Simulation summary

| Formula | Space group | Case | Functional | Result | experiment |
|---|---|---|---|---|---|
| tetragonal ordered Sn0.25Si0.25Ge0.5 | P-4m2 | neutral oxygen interstitial, supercell of 32 atoms | DFT-PBE | maximum host-atom displacement 0.580 Å | - |
| monoclinic Bi2Sb4Se2Te7 | C2/m | 2D sheet, 1 layer thick | PBE+D3(BJ) | VBM depth below vacuum 4.98 eV | - |
| monoclinic ordered Cd0.5Mg0.5Mo0.5W0.5O4 | P2 | - | DFT-PBE | ΔH_mix relative to CdMgW2O8 (P2) and CdMgMo2O8 (P2) 2.027 meV/atom | - |
| hexagonal ordered Hf0.875Zr0.125N | P-6m2 | carbon substitutional on nitrogen (site 4 of 4), 4.17% C substitution | DFT-PBEsol | cell parameter a 3.130 Å; cell length c 21.56 Å; average distance from the dopant site to its 6 nearest neighbors 2.249 Å; per-atom volume change ΔV/V0 0.360 % | - |
| B1 MgO | - | (001) slab, 12.6 Å thin film | MACE-MPA-0 (machine-learned potential) | surface energy per unit area 0.70 J m⁻² | surface energy 1.2 J/m² ((001) face, extrapolated to 0 K, cleavage or contact angle) |
| tetragonal TiAu3 | I4/mmm | (100) slab, 6.4 Å thin film | EAM (force field) | surface energy per unit area 1.06 J m⁻² | - |
| In2Al2AsSb3 | Pm | - | DFT-PBEsol | volumetric mass density 4.987 g/cm^3; avg. NN distance rNN 2.636 Å; cell parameter a 7.244 Å; unit-cell parameter b 4.383 Å; cell length c 7.592 Å; conventional unit cell angle β 90.06 degrees | - |
| Si3GeO8 | C2 | - | DFT-r2SCAN | directional harmonic mean hole mass ⟨1/mh*⟩⁻¹ 2.402 mₑ; ΔH_mix relative to SiO2 (P41212) and GeO2 (P41212) 5.693 meV/atom | - |
| Ti2Ag | I4/mmm | (001) surface, 12.1 Å film | DFT-PBE | work function 3.90 eV | - |
| rhombohedral CaTlScN2 | R3m | - | PET-OMAD-S (machine-learned potential) | volume 15.6 Å³ per atom | - |
| trigonal CrHf2CN2 | P3m1 | - | DFT-PBEsol | volume 10.7 Å³ per atom | - |
| orthorhombic ordered In0.25Ga0.5Al0.25P | Amm2 | neutral aluminum-on-indium antisite, supercell of 32 atoms | DFT-PBEsol | calculated widest DOS gap near the Fermi level EF 1.195 eV; calculated energy gap between occupied and unoccupied states 1.195 eV | - |